{"formula": "bare Ru(0001) versus amorphous Ta2O5 with 4.7 OH per nm²", "case": "initial uptake of bis(ethylcyclopentadienyl)ruthenium after the inhibitor trimethoxy(propyl)silane (100 Pa; a layer with a one-molecule gap in each cell wherever it stays), precursor at 10 Pa", "xc": "transition-state theory on rev-vdW-DF2//r2SCAN+rVV10 (no better than guessing on published processes)", "remark": "this method missed its lab check on sticking probabilities; first steps on ideal surfaces, not a film's selectivity; one patch of a glass that a learned potential made; the limits are for a further step that takes 1 s or no time; the slab has a lower form; this approach missed its lab check on selectivity; uptake on Ta2O5 is rough", "log10 uptake-rate ratio, Ru(0001) over Ta2O5, at 150 °C (lower bound)": 6.5, "maximum log10 ratio of uptake rates, Ru(0001) over Ta2O5, at 150 °C (upper bound)": 16.7}